DFT results

Within optB86b-vdW on r²SCAN geometries, a Na substitutional on Ru in RuSi (ruthenium silicide) (space group Pm-3m) (remark: not checked against measurements) is found to have a solution energy of Na relative to bulk Na and bulk Ru of 3.84 eV. Be on Ni's site in Ni2Al3 (space group P-3m1) was studied in optB86b-vdW on r²SCAN geometries (remark: not checked against measurements), where its solution energy of Be relative to bulk Be and bulk Ni equals 1.38 eV. Within r²SCAN+rVV10 on rescaled r²SCAN geometries, carbon trapped by the oxygen vacancy in IrO₂ (iridium oxide) (space group P4₂/mnm) (C with 3 Ir and 1 O neighbors, including vacancy formation, C and O chemical potentials from diamond and pure O) (remark: not checked against measurements) is found to have an E_sol (no ZPE) of 3.09 eV. Within DD-PBE0 on r²SCAN geometries, ordinary-density a-SiO₂ from a bond-switching model, with one extra Ir atom (charge state +3, E_F at midgap, averaged over the lowest-energy site of each cell) (remark: not checked against measurements; the glass is a bond-switching model) is found to have a solution energy relative to a free Ir atom of 3.72 eV. an extra Ag atom in amorphous Ir45Ta55 (relaxed from the largest voids, mean over sites) was studied in RPBE on r²SCAN geometries (remark: not checked against measurements; a learned potential made the glass), where its insertion energy relative to bulk Ag equals 1.19 eV. Interstitial F in ZrB2 (space group P6/mmm) (most stable site, F next to 3 Zr and 8 B, F taken from F2 gas) was studied in PBEsol on rescaled r²SCAN geometries (remark: not checked against measurements), where its E_sol (no ZPE) equals 2.90 eV and its E_sol incl. r2SCAN ZPE equals 2.96 eV. Oxygen trapped by the phosphorus vacancy in MoP (molybdenum phosphide) (space group P-6m2) (O adjacent to 3 Mo, relative to the defect-free crystal and gas-phase O₂, pure P as reservoir for the removed P) was studied in DFT-r2SCAN (remark: not checked against measurements), where its E_sol (no ZPE) equals 0.70 eV and its zero-point-corrected energy of solution ΔE_sol equals 0.72 eV. Within rev-vdW-DF2 on r²SCAN+rVV10 geometries, one He atom in non-crystalline GeSe (lowest-energy site in one cell, centered 2.89 Å from the nearest atom of the pristine glass, shortest contact He–Se 2.93 Å) (remark: not checked against measurements; a learned potential made the glass) is found to have an E_sol (vs. free gas, < 0 if bound) of 0.09 eV.